Compound, Space group, System, Theory, Remark, Lowest optical phonon at the zone centre (negative if imaginary) [cm⁻¹]
rhombohedral ZrSnSi8C10, #160, -, PET-MAD-S 1.6 (machine-learned potential), -, 26.96
ZnSe, -, under biaxial strain of +1% in the (001) plane, PBEsol, -, 205.9
trigonal ordered Ge0.875Si0.125, #156, "(0001) in-plane biaxial strain of +3%, no out-of-plane cell relaxation", GFN1-xTB (tight binding), -, 44.17
CoZnO2, P3m1, -, PET-OMat-S (machine-learned potential), not the ground state, 89.31
monoclinic La2ScAlO6, #14, -, PBEsol, -, 77.26
HgTe, P6422, -, r²SCAN, -, -25.52
rhombohedral RbLuSe2, #166, uniaxially strained by -1.5% along [0001], PBE, -, 66.18
trigonal ordered SbTe0.5Se0.5, #156, -, SevenNet-0+D3(BJ) (machine-learned potential), -, 17.48